{"formula": "intermetallic Ca3Bi2", "sg": "P-3m1", "xc": "TASK", "theoretical smallest direct gap [eV]": 1.790}
{"formula": "In2Al2AsP3", "sg": "P3m1", "xc": "LC-ωPBE", "theoretical smallest direct gap [eV]": 6.519}
{"formula": "indium bismuth oxide (InBiO4)", "sg": "P2/c", "case": "-1.5% biaxial strain in the (001) plane", "xc": "M11", "theoretical smallest direct gap [eV]": 6.444}
{"formula": "Mg2PN3", "sg": "Cmc21", "xc": "GW (G0W0@r²SCAN)", "theoretical smallest direct gap [eV]": 6.248}